Dy4NiIn in F-43m, (110) surface, no spin by r2SCAN => surface energy γ 1.20 J m⁻²
Zr2S in No. 58, (100) surface by PBEsol => surface energy γ 1.41 J m⁻²
MnGa2 in P4/mmm, (100) surface by r2SCAN => surface energy γ 1.15 J m⁻²
monoclinic potassium hexachlorotellurate, (010) surface by r2SCAN+rVV10 => surface energy γ 0.20 J m⁻²
half-Heusler VRuSb, (331) surface by r2SCAN (remark: may be polar) => surface energy γ 1.81 J m⁻²
LiHo3GeS7 in P63, (11-21) surface by r2SCAN => surface energy γ 0.77 J m⁻²
MgZnO2 in No. 156, (11-20) surface by r2SCAN => surface energy γ 1.35 J m⁻²
orthorhombic strontium digermanide, (010) surface by r2SCAN => surface energy γ 0.55 J m⁻²
BaAl4S7 in No. 31, (001) surface by r2SCAN => surface energy γ 0.51 J m⁻²
CuGaSeS in No. 9, (11-1) surface by r2SCAN => surface energy γ 0.49 J m⁻²
beta-magnesium molybdate, (010) surface by r2SCAN => surface energy γ 0.45 J m⁻²
Sc5Ru4Pb in No. 123, (001) surface by r2SCAN => surface energy γ 0.87 J m⁻²
LiSrGe2 in No. 62, (001) surface by r2SCAN => surface energy γ 0.44 J m⁻²
ErIrIn in No. 189, (20-21) surface by r2SCAN => surface energy γ 1.32 J m⁻²
Ca2AuSi2 in Immm, (001) surface by r2SCAN => surface energy γ 1.01 J m⁻²
BaGdPd2P2 in No. 194, (11-28) surface by r2SCAN => surface energy γ 0.99 J m⁻²